## InGaZnO4 in the amorphous phase, Ga atom (neighbours O at 1.83, 1.85, 1.86 and 1.87 Å; nearest metal Zn at 2.88 Å; 3.97 Å from the defect) at interstitial H (charge +1; as a hydroxyl; nearest metals In at 2.6 Å, Ga at 2.7 Å, Zn at 2.7 Å, Zn at 2.8 Å and Ga at 3.0 Å)
HSE06 ΔSCF on r2SCAN geometries results
remark: not checked against measurements; a learned potential made the glass; without the cell's charged background, about 0.2 eV higher per unit of positive charge
ΔEB(Ga 2p) with respect to the pristine-film Ga average: -0.16 eV